famatinite-type Cu₃AsSe₄, W on the Cu site (site 2 of 2), on 1 of 12 sublattice sites
functional: DFT (LDA)
average DOS within approximately ±0.4 eV of the Fermi level: 0.391 states/eV per atom

MnFe₂PtNi₂ in Pm, Li on the Ni site (next to 6 Fe, 2 Mn, 3 Ni and 1 Pt), 8.33% Li-doped
functional: DFT-HSE06
average DOS within approximately ±0.4 eV of the Fermi level: 0.321 states/eV per atom
spin polarization near the Fermi level: -35.76 %
total spin moment per cell: 70.5 μ_B
largest local magnetic moment (spin contribution): 3.973 μ_B

La3Rh2In3 in P-1, neutral Rh vacancy, 32-atom cell
functional: DFT-PBEsol
average DOS within approximately ±0.4 eV of the Fermi level: 0.645 states/eV per atom

Mn₄Fe₂GeSi in P-4m2
functional: SOGGA11
average DOS within approximately ±0.4 eV of the Fermi level: 0.729 states/eV per atom
spin polarization near the Fermi level: 56.09 %
largest local magnetic moment (spin contribution): 2.212 μ_B

Ti₂TaMoAl₈ in Pmm2, Zn on the Al site (site 3 of 8), on 1 of 16 sublattice sites
functional: DFT-HSE06
average DOS within approximately ±0.4 eV of the Fermi level: 0.371 states/eV per atom

Ru₅Si₃ in Pbam, Co on the Ru site (next to 7 Ru and 6 Si), on 1 of 20 sublattice sites
functional: BLYP
average DOS within approximately ±0.4 eV of the Fermi level: 0.759 states/eV per atom

CoNbGe₂ in P4/nmm, neutral interstitial Ge, 32-atom supercell
functional: optPBE-vdW
average DOS within approximately ±0.4 eV of the Fermi level: 0.640 states/eV per atom

Sr₂Au₇Zn in P-4m2
functional: DFT-PBEsol
average DOS within approximately ±0.4 eV of the Fermi level: 0.388 states/eV per atom

Fe₃Co₄Ga in P4/mmm, neutral antisite Ga on the Co sublattice, 32-atom supercell
functional: DFT-PBEsol
average DOS within approximately ±0.4 eV of the Fermi level: 0.754 states/eV per atom
spin polarization near the Fermi level: -49.12 %
total spin moment per cell: 54.52 μ_B
largest local magnetic moment (spin contribution): 2.766 μ_B

Fe₆NiPtN₂ in Fm-3m
functional: DFT-PBEsol
average DOS within approximately ±0.4 eV of the Fermi level: 0.995 states/eV per atom
spin polarization near the Fermi level: -48.85 %
G_VRH: 103.2 GPa
modulus of elasticity (Hill average): 268.7 GPa
maximum zone-centre vibrational frequency of the computational cell: 668.5 cm⁻¹
largest local magnetic moment (spin contribution): 2.388 μ_B

UFeGa₅ in P4/mmm
functional: DFT-PBEsol
average DOS within approximately ±0.4 eV of the Fermi level: 0.996 states/eV per atom
spin polarization near the Fermi level: 20.46 %
largest local magnetic moment (spin contribution): 1.166 μ_B

Rh₅NiAl₄ in P4/mmm
functional: DFT-r2SCAN
average DOS within approximately ±0.4 eV of the Fermi level: 0.384 states/eV per atom
spin polarization near the Fermi level: -43.58 %
largest local magnetic moment (spin contribution): 1.103 μ_B

ZrTi6VN4 in Amm2, neutral Ti vacancy (site 2 of 3), 24-atom cell
functional: DFT-PBEsol
average DOS within approximately ±0.4 eV of the Fermi level: 0.604 states/eV per atom

FeCu₃O₆ in Cmmm
functional: HSE12s
remark: not the ground state
average DOS within approximately ±0.4 eV of the Fermi level: 0.084 states/eV per atom
spin polarization near the Fermi level: 99.77 %
largest local magnetic moment (spin contribution): 3.680 μ_B

W₃MoSi₈ in P4/mmm, neutral vacant W site (site 1 of 2), 48-atom supercell
functional: rev-vdW-DF2
average DOS within approximately ±0.4 eV of the Fermi level: 0.172 states/eV per atom

Ti₁₁PdIr₄ in Immm, near pair
functional: DFT-r2SCAN
average DOS within approximately ±0.4 eV of the Fermi level: 1.152 states/eV per atom
binding energy Eb of the defect pair (negative for attraction): 0.868 eV

MnRhPt6 in I4/mmm, Ni substituting for Rh, 1 in 4
functional: DFT-PBEsol
average DOS within approximately ±0.4 eV of the Fermi level: 1.153 states/eV per atom
spin polarization near the Fermi level: -0.86 %
total spin moment per cell: 1.181 μ_B
largest local magnetic moment (spin contribution): 3.850 μ_B

Bi₅S₇ in C2/m, neutral vacant Bi site (site 1 of 3), 36-atom supercell
functional: DFT-r2SCAN
average DOS within approximately ±0.4 eV of the Fermi level: 0.005 states/eV per atom

ScRh₂CoB in P4/mmm, Ni on the Rh site, on 1 of 12 sublattice sites
functional: BEEF-vdW
average DOS within approximately ±0.4 eV of the Fermi level: 0.467 states/eV per atom
spin polarization near the Fermi level: -53.46 %
total spin moment per cell: 4.866 μ_B
largest local magnetic moment (spin contribution): 0.841 μ_B

IrAl₃ in P6₃/mmc, Mo on the Ir site, 12.5% Mo-doped
functional: DFT-PBEsol
average DOS within approximately ±0.4 eV of the Fermi level: 0.215 states/eV per atom

beta-LiPb in Pm-3m
functional: vdW-DF-cx
average DOS within approximately ±0.4 eV of the Fermi level: 0.349 states/eV per atom

NbVMoSi₂ in Cmmm
functional: DFT-r2SCAN
average DOS within approximately ±0.4 eV of the Fermi level: 0.658 states/eV per atom
alloy formation enthalpy from the P4/mbm parent compounds Nb₂MoSi₂ and V₂MoSi₂: 19.17 meV per atom

anti-Th3P4-type Gd₄Sb₃
functional: SOGGA
average DOS within approximately ±0.4 eV of the Fermi level: 2.611 states/eV per atom
spin polarization near the Fermi level: -72.68 %
largest local magnetic moment (spin contribution): 6.963 μ_B

TaMo₃Ir₈Co₄ in Cm
functional: DFT-HSE06
average DOS within approximately ±0.4 eV of the Fermi level: 0.531 states/eV per atom
alloy formation enthalpy from the Ama2 parent compounds TaIr₂Co and MoIr₂Co: -2.779 meV per atom

Fe₉Al₂Ga in P-3m1
functional: HSE03
average DOS within approximately ±0.4 eV of the Fermi level: 0.509 states/eV per atom
spin polarization near the Fermi level: -46.67 %
largest local magnetic moment (spin contribution): 3.028 μ_B
alloy formation enthalpy from the Pm-3m parent compounds Fe₃Ga and Fe₃Al: 0.737 meV per atom

LaAg₈Zn₄ in C2/m, neutral antisite Ag on the Zn sublattice, 26-atom supercell
functional: DFT-PBEsol
average DOS within approximately ±0.4 eV of the Fermi level: 0.409 states/eV per atom

TiWCo₃Al₃ in P-4m2, neutral antisite W on the Co sublattice (next to 4 Al, 4 Co and 4 W), 32-atom supercell
functional: DFT-r2SCAN
average DOS within approximately ±0.4 eV of the Fermi level: 0.572 states/eV per atom
spin polarization near the Fermi level: -26.36 %
total spin moment per cell: 21.23 μ_B
largest local magnetic moment (spin contribution): 1.820 μ_B

Sr₂In₃ in C2/m, Cd on the In site (9-fold site), on 1 of 18 sublattice sites
functional: DFT-r2SCAN
average DOS within approximately ±0.4 eV of the Fermi level: 0.678 states/eV per atom

L10 AuCu in P4/mmm, Zn on the Cu site, on 1 of 16 sublattice sites
functional: mBEEF
average DOS within approximately ±0.4 eV of the Fermi level: 0.282 states/eV per atom

BaCuAs in P6₃/mmc
functional: DFT-PBEsol
average DOS within approximately ±0.4 eV of the Fermi level: 0.182 states/eV per atom

Ru5NiAl6 in P4/mmm, Mo substituting for Ru (site 2 of 3), 1 in 20
functional: mBEEF
average DOS within approximately ±0.4 eV of the Fermi level: 0.558 states/eV per atom

monoclinic V₆C₅ in C2/m, neutral interstitial N, 33-atom supercell
functional: DFT-HSE06
average DOS within approximately ±0.4 eV of the Fermi level: 0.367 states/eV per atom